The reaction [C4H7O2]* + HfCl4 → Cl* + [C4H7O2]HfCl3 at a full inhibitor layer of butanoic acid (bound by nPrCOOH + OH* → C4H7O2* + H2O; 3.4 per nm²) on amorphous SiO₂ surface with an OH density of 4.1 nm⁻² (surface cell area 1.45 nm², p = 10 Pa) was studied in transition-state theory on r2SCAN+rVV10 (remark: not checked against measurements; an unconfirmed saddle; one patch of a glass that a learned potential made; the separated products may be too high; the slab has a lower form; with estimated vibrations), where its log₁₀ of the net reaction rate per surface site (s⁻¹) at 150 °C, side reactions ignored equals -5.9, its log₁₀ of the net reaction rate per surface site (s⁻¹) at 250 °C, side reactions ignored equals -2.3 and its log₁₀ of the net reaction rate per surface site (s⁻¹) at 350 °C, side reactions ignored equals -0.4.